Simulation summary

We ran vdW-DF3-opt1 on ZnCu2Ag12 (Immm) (remark: doubtful: it includes the strain energy of another functional's geometry) and found that its energy of mixing from CuAg4 and ZnAg4 in the Immm structure is -3.454 meV/atom.